Computed values

[HISS+SOC] double perovskite strontium yttrium tantalate(010) slab, d_slab = 8.8 Å: valence band maximum below the vacuum level = 7.06 eV
[DFT (PBEsol)] orthorhombic As2Li9Sb (Immm, no. 71): E_form = -0.68 eV/atom
[DFT-LDA] trigonal Cd5S8Zn3 (P3m1, no. 156), neutral V(Zn) defect (site 2 of 3), pure-element reservoirs, 48-atom supercell (remark: doubtful: it includes the strain energy of another functional's geometry): formation energy E_f = 4.19 eV
[r2SCAN meta-GGA] monoclinic Hg3S4Se4Zn5 (Pm, no. 6), neutral V(Se) defect (site 2 of 4), pure-element reservoirs, 32-atom supercell: formation energy E_f = 1.79 eV
[r2SCAN meta-GGA] Bi2Te3, sheet: a = 4.392 Å, lattice constant b = 11.02 Å, geometric thickness (center to center of the outermost atoms) = 6.577 Å
[PBEsol+DMFT] Co2Pt2NiAl (C2/m), (010) surface, 5.5 Å film: calculated band gap = 0.00 eV
[HSEsol] tetragonal AgAl2CuTe4 (I-42m, no. 121): volume per atom = 28.2 Å^3/atom
[DFT (PBEsol)] trigonal C3Nb2TaW3 (P3m1, no. 156), neutral Nb(Ta) defect, pure-element reservoirs, 36-atom supercell: formation energy E_f = 0.11 eV
[r2SCAN+rVV10] trigonal Ge2O6Zr(10-10) slab (P-31m, no. 162), d_slab = 12.7 Å: valence band maximum below the vacuum level = 7.47 eV
[BEEF-vdW] rhombohedral Al5Zn3 (R-3m, no. 166): volume per atom = 16.1 Å^3/atom
[DFT (PBEsol)] CsCl-type CoTi, Sb(Ti) defect, substituted fraction x = 1/16: DOS near EF (about ±0.4 eV) = 1.127 states/eV per atom, degree of spin polarisation around EF = 8.85 %, total spin moment ms of the cell = 12.26 μB, largest atomic spin magnetic moment = 0.882 μB
[HSE06 hybrid DFT] trigonal Al4MgY (P-3m1, no. 164), Au(Mg) defect, substituted fraction x = 1/6 (remark: doubtful: it includes the strain energy of another functional's geometry): substitution energy E_sub = -0.17 eV
[PBEsol+SOC] tetragonal Rh9W2Zn (P4/mmm, no. 123): DOS near EF (about ±0.4 eV) = 0.795 states/eV per atom
[HSE06 hybrid DFT] La2Y2Sn2O (I4/mmm), neutral Sn vacancy, 35-atom cell, from the pure elements (remark: doubtful: it includes the strain energy of another functional's geometry): formation energy E_f = 3.67 eV
[r2SCAN meta-GGA] A15 AuV3 (Pm-3n, no. 223), Lu(Au) defect, substituted fraction x = 1/8: DOS near EF (about ±0.4 eV) = 1.286 states/eV per atom
[rMS-RPBEl] Y3PBi2 (P-3m1): DOS near EF (about ±0.4 eV) = 0.199 states/eV per atom
[HSE03] monoclinic Al3Ga2Zn2(100) slab (C2/m, no. 12), d_slab = 11.4 Å: electron work function = 4.29 eV
[vdW-DF-C09] tetragonal Ir6RhV (P4/mmm, no. 123): DOS near EF (about ±0.4 eV) = 0.940 states/eV per atom
[HSE06 hybrid DFT] monoclinic MgPd4Sb (C2/m, no. 12), neutral V(Pd) defect (next to 3 Mg, 7 Pd and 2 Sb), supercell of 36 atoms: DOS near EF (about ±0.4 eV) = 0.288 states/eV per atom
[DFT (PBEsol)] trigonal K3O9Ta2Zr (P-3m1, no. 164), neutral V(Ta) defect, pure-element reservoirs, 30-atom supercell: formation energy E_f = 18.71 eV
[HSE06 hybrid DFT] rhombohedral Al4CoIr2(0001) slab (R-3m, no. 166), d_slab = 6.6 Å: calculated band gap = 0.00 eV
[vdW-DF-cx] rhombohedral C4HfNbTa2 (R3m, no. 160), Pb(Hf) defect, substituted fraction x = 1/4: DOS near EF (about ±0.4 eV) = 0.329 states/eV per atom
[HSE06 hybrid DFT] monoclinic Au3Ga2Y(100) slab (C2/m, no. 12), d_slab = 7.6 Å: DOS near EF (about ±0.2 eV) = 0.428 states/eV per atom
[r2SCAN meta-GGA] Mg3Y4Bi (R-3m), (11-20) surface, 10.6 Å film: E_surf = 0.89 J m-2